{"compound": "silicon", "system": "(001) surface plane, 4.1-Å-thick slab passivated with hydrogen", "method": "AM05", "ionisation energy [eV]": 5.56}
{"compound": "FeNi2GaN", "space_group": "P4/mmm, tetragonal", "method": "GGA-PBE", "crystallographic density D_x [g/cm3]": 7.844, "mean NN distance [Å]": 2.050, "Fe–neighbour distance averaged over the 2 closest atoms [Å]": 1.888, "Ni–neighbour distance averaged over the 2 closest atoms [Å]": 1.898}
{"compound": "YScSi2O7", "space_group": "C2, monoclinic", "method": "TPSS", "theoretical VBM–CBM gap [eV]": 4.98}
{"compound": "WSnSe4", "space_group": "P-6m2", "system": "In substituting for Sn, 1 in 4", "method": "PBE+D3(BJ)", "a [Å]": 3.496, "c-axis length [Å]": 12.61, "average nearest-neighbor distance at the 6-coordinate dopant site [Å]": 2.702, "volumetric strain based on volume per atom [%]": -0.431}